First-principles data

* amorphous In-Ga-Zn oxide (In:Ga:Zn = 1:3:2), O atom (bonded to 2 Ga and 1 Zn; 3.78 Å from the defect) at an O vacancy holding one H (charge +1; as H on metal; the missing O was bonded to 3 Ga; nearest metals Ga at 1.7 Å, Ga at 1.9 Å, Ga at 2.0 Å, Zn at 3.5 Å and Zn at 3.5 Å): LAK on r²SCAN geometries (remark: such values missed their lab check; a learned potential made the glass) ¹⁷O quadrupolar coupling constant C_Q 5.07 MHz
* low-density a-InGaZnO4 model with ρ = 5.53 g·cm⁻³, O atom (bonded to 2 In and 1 Zn; 3.68 Å from the defect) at an O vacancy (charge 0; the missing O was bonded to 2 In and 1 Zn; nearest metals In at 1.6 Å, In at 1.9 Å, Zn at 3.4 Å, Zn at 3.4 Å and Zn at 3.5 Å): HSE06 on r²SCAN geometries (remark: such values missed their lab check; a learned potential made the glass) ¹⁷O quadrupolar coupling constant C_Q 5.68 MHz
* amorphous gallium-zinc oxide (1:5 Ga:Zn), O atom (neighbours Zn at 1.83 Å (which has 4 O), Zn at 1.90 Å (4 O), Zn at 1.90 Å (4 O); 3.15 Å from the defect) at an O vacancy (charge 0; the missing O was bonded to 4 Zn; nearest metals Zn at 1.4 Å, Zn at 1.9 Å, Zn at 1.9 Å, Ga at 3.3 Å and Zn at 3.5 Å): HSE06 on r²SCAN geometries (remark: such values missed their lab check; a learned potential made the glass) ¹⁷O quadrupolar coupling constant C_Q 4.74 MHz, EFG asymmetry parameter η 0.43
* a-In–Ga–Zn–O with cation ratio In:Ga:Zn = 3:1:1, O atom (bonded to 3 In; 2.71 Å from the defect) at interstitial H (charge -1; as H on metal; nearest metals In at 1.8 Å, In at 2.2 Å, Ga at 2.6 Å, In at 2.8 Å and In at 3.4 Å): HSE06 on r²SCAN geometries (remark: such values missed their lab check; a learned potential made the glass; usually not the lowest form at this charge; includes a lasting rearrangement of the glass) ¹⁷O quadrupolar coupling constant C_Q 3.87 MHz
* amorphous indium-gallium oxide (1:1 In:Ga), O atom (bonded to 3 In and 1 Ga; 3.45 Å from the defect) at an O vacancy holding one H (charge -1; as H on metal; the missing O was bonded to 3 In; nearest metals In at 1.7 Å, In at 1.9 Å, In at 2.4 Å, Ga at 3.4 Å and In at 3.4 Å): LAK on r²SCAN geometries (remark: such values missed their lab check; a learned potential made the glass; metals trap two of the electrons, and in HSE06 such forms are almost never as stable as charge +1) ¹⁷O quadrupolar coupling constant C_Q 2.96 MHz
* a-In–Ga–Zn–O with cation ratio In:Ga:Zn = 5:1:6, O atom (bonded to 2 In, 1 Ga and 1 Zn; to 1 In, 1 Ga and 1 Zn without the defect; 2.49 Å from the defect) at interstitial H (charge -1; as H on metal; nearest metals Ga at 1.6 Å, Ga at 2.4 Å, Zn at 2.4 Å, Zn at 2.9 Å and In at 3.2 Å): r2SCAN (remark: such values missed their lab check; a learned potential made the glass; usually not the lowest form at this charge) ¹⁷O quadrupolar coupling constant C_Q 3.17 MHz, EFG asymmetry parameter η 0.30
* a-In–Ga–Zn–O with cation ratio In:Ga:Zn = 4:2:3, O atom (bonded to 2 In and 1 Ga; 2.78 Å from the defect) at an O vacancy holding one H (charge -1; as H on metal; the missing O was bonded to 3 In; nearest metals In at 1.7 Å, In at 2.1 Å, In at 2.3 Å, Ga at 3.0 Å and Zn at 3.1 Å): HSE06 on r²SCAN geometries (remark: such values missed their lab check; a learned potential made the glass; it may ionize in a larger cell; metals trap two of the electrons, and in HSE06 such forms are almost never as stable as charge +1) ¹⁷O quadrupolar coupling constant C_Q 5.05 MHz
* a-In–Ga–Zn–O with cation ratio In:Ga:Zn = 1:2:1, O atom (bonded to 2 Ga and 1 Zn; 3.17 Å from the defect) at interstitial H (charge -1; as H on metal; nearest metals Zn at 1.6 Å, Ga at 1.8 Å, In at 3.1 Å, Ga at 3.2 Å and Ga at 3.2 Å): HSE06 on r²SCAN geometries (remark: such values missed their lab check; a learned potential made the glass; usually not the lowest form at this charge) ¹⁷O quadrupolar coupling constant C_Q 4.02 MHz